scandium(III) selenide (P-31c), neutral O interstitial, 40 atoms per supercell by HISS -> calculated widest DOS gap near the Fermi level EF 2.220 eV, calculated energy gap between occupied and unoccupied states 2.220 eV; vs measured: undoped Sc2Se3 (Fddd): band gap 2.13 eV
Sc4Te3Se3 (C2) by HSE -> calculated electronic band gap 1.36 eV
ZrNi3Zn2 (P-3m1) by GGA-PBEsol -> N(E) within ~0.4 eV of EF 0.641 states/eV per atom, isotropic shear modulus μ (Hill approximation) 23.97 GPa, Young's modulus (Voigt–Reuss–Hill average) 68.54 GPa, elastic modulus C11 247.3 GPa, elastic modulus C12 127.5 GPa, elastic modulus C13 122.6 GPa
CoSnF6 (R-3) by PBEsol+DMFT -> long-time d-shell moment in the paramagnet (maximum over sites) 2.924 μB, maximum instantaneous local moment of a d shell 2.937 μB
Fe2Pt5Pd5 (C2/m), neutral Fe-on-Pt antisite defect (next to 2 Fe, 7 Pd and 3 Pt), 36 atoms per supercell by GGA-PBEsol -> N(E) within ~0.4 eV of EF 0.966 states/eV per atom, near-EF spin polarization -14.77 %, total magnetic moment per cell 29.99 μB, largest local spin magnetic moment μ_spin 3.267 μB
MgPt4PdSb (P4/mmm) by LAK -> N(E) within ~0.4 eV of EF 0.369 states/eV per atom
Zr2PtGe, (010) film, thickness ≈ 8 Å, indices referred to the ordered cell by r²SCAN -> N(E) within ~0.2 eV of EF 0.701 states/eV per atom
Pb2SnSe2Te (P3m1), neutral Sn-on-Pb antisite (next to 3 Se and 3 Te), 24-atom cell, from the pure elements by GGA-PBEsol -> defect formation enthalpy ΔHf 0.19 eV
Mg4ZnCd3S8 (P1) by HSE -> calculated electronic band gap 3.29 eV
TlSe-type InGaTe2, Fe-for-Ga substitution, 1/8 substitution by r²SCAN (remark: doubtful) -> total magnetic moment per cell 5.004 μB
ScNi2Al (Fm-3m), (110) surface, 6.3 Å film by r2SCAN+rVV10 -> surface energy γ 1.84 J m-2
SrInB2O6 (R-3), Pb substituting for In, 1 in 4 by r²SCAN -> substitution energy 0.60 eV
SnGeSi4N8 (I-4), neutral Si-on-N antisite defect (next to 2 Si), 28 atoms per supercell by GW (G₀W₀@r2SCAN) -> calculated widest DOS gap near the Fermi level EF 1.417 eV, calculated energy gap between occupied and unoccupied states 1.339 eV
Lu4NO3 (Pm-3m) by r²SCAN -> N(E) within ~0.4 eV of EF 0.299 states/eV per atom
NaAgGa2Se4 (I-4) by r²SCAN -> CBM effective mass 0.16 m₀
β-silver aluminate, (100) facet, 10.7 Å thick by r²SCAN -> electron affinity 4.51 eV